Computed values

With SevenNet-l3i5 (machine-learned potential), we obtain for Ni3PtGeSi3 in Pm (-3% uniaxial strain along [001]) an average volume per atom of 13.2 Å^3/atom.
With MACE-MPA-0 (machine-learned potential), we obtain for Zr2PbSrO6 in P4/mmm an average volume per atom of 14.8 Å^3/atom.